Computed values

Task: estimate the DFT (r2SCAN) result for the Mössbauer signal from 119Sn nuclei in La5Rh2Sn (I4/mcm).
Answer: tin isomer shift referenced to SnO2 or CaSnO3 1.82 mm/s, Mössbauer quadrupole splitting of tin 0.28 mm/s, Vzz(Sn) -3.41 ×10²¹ V/m² and EFG asymmetry (Sn) 0.00